First-principles data

Formula	Space group	System	Method	Remark	Workfunction [eV]
Mg2Pd3Sn2 (11-20)	R3m	9.0 Å film	HSE06	-	4.20
InSn2Te3	P-3m1	(11-20) surface, 6.6 Å film	r2SCAN	-	4.50
TiV2N (1 0 0)	P4/nmm	9.0 Å film	HSE06	-	3.38
RuAsSe (0 0 1)	P21/c	8.5 Å film	HSE06	doubtful: a missing or small moment may come from starting with too little spin, or none	4.93
Ba3Ge4 (0 1 0)	Immm	7.5 Å film	r2SCAN	-	3.29
L21 ScCu2Ga (1 1 0)	-	6.5 Å film	r2SCAN+SOC	-	4.07
YScZnIn (1 1 0)	F-43m	10.0 Å film	r2SCAN	-	3.85
ordered Zr0.5Ti0.5MoC2 (0 1 0)	C2/m	6.2 Å film	r2SCAN	-	3.71
MgRuGa	-	(110)-cut slab, about 14 Å thick, with Sn for the outermost Ga	PBEsol	-	4.38
BaRu2Ge2	Fddd	(010) surface, 15.7 Å film	GAM	-	3.66
Fe2Pt5Ni3 (1 0 1)	P4/mmm	10.6 Å film	PBEsol	-	5.01
BaPdNiZn	R3m	(11-20) surface, 6.5 Å film	r2SCAN+rVV10	-	3.19
Fe2Co3Ni4 (0 0 1)	C2/m	10.5 Å film	PBEsol	-	4.86
V2MoMn	Fm-3m	(110) surface, 8.3 Å film	optB86b-vdW	-	4.84
Zr2MoGe2 (1 0 0)	P4/mbm	10.2 Å film	r2SCAN+SOC	-	3.96
Nb2CuZn3 (10-10)	P63/mmc	4.3 Å film	BEEF-vdW	-	4.29
Pd4AuCu (1 0 1)	P4/mmm	10.7 Å film	MGGAC	-	4.82
SrAuGa2Sn	Imm2	(100) surface, 4.4 Å film	LDA	-	3.85
CaIrSn	P-62m	(10-10) surface, 18.6 Å film	r2SCAN+SOC	-	2.95
K2CuNbSe4 (1 0 0)	Fddd	7.1 Å film	BEEF-vdW	doubtful: a missing or small moment may come from starting with too little spin, or none	4.12
CeAl	Cmcm	(110) surface, 8.6 Å film	PBEsol	-	3.01
Rh2CoAl (1 1 0)	Fm-3m	8.3 Å film	rMS-RPBEl	-	4.65
YAuSi (11-20)	P-6m2	4.3 Å film	HSE06	-	3.73
Co5Ni2	-	(001) film, about 11 Å thick ({210} on the underlying cubic axes), with Cu for the outermost Co	HISS	doubtful: the run may have ended in a false, metastable or unconverged electronic or spin state	4.40
RuIr8	-	(110) film, about 12 Å thick ({100} on the underlying cubic axes), with Ni for the outermost Ir	HSE06	-	4.66
ordered LaSe0.5S0.5Te2	Amm2	2D sheet, 2 layers	HSE06+D3(BJ)	doubtful: the differences between the cells may be largely numerical noise or rounding	4.98
Zr4C3P (11-20)	R-3m	8.4 Å film	r2SCAN+SOC	-	3.69
Zr3Pt2PdZn3 (10-10)	P-62m	18.6 Å film	HSE06	-	4.03
LaTa2Fe3 (1 1 0)	P4/mmm	4.3 Å film	r2SCAN+rVV10	-	3.46
HfPtPd2 (1 0 0)	I4/mmm	7.9 Å film	r2SCAN	-	4.33
SrMg2Ir2 (1 0 0)	I4/mmm	10.9 Å film	N12	-	3.53
Mg3La3IrPd2	P-62m	(10-10) surface, 6.5 Å film	vdW-DF-C09	-	2.35